Computed values

| Formula | Space group | Case | Method | Remark | Highest Γ-point phonon frequency [cm-1] |
|---|---|---|---|---|---|
| HfTiNbN3 | I4mm, tetragonal | - | PBEsol | without LO-TO splitting | 629 |
| ordered W0.5Mo0.5Pt | Pmm2, orthorhombic | - | EAM (force field) | without LO-TO splitting | 166 |
| B2Ga2Al3As7 | R3m | - | PET-MAD-S 1.6 (machine-learned potential) | without LO-TO splitting | 620 |
| InBi | P4/nmm | +2.4% biaxial strain in the (001) plane | r2SCAN | doubtful: it relaxed to a cell whose proportions differ from the given one's by over 8%; without LO-TO splitting | 128 |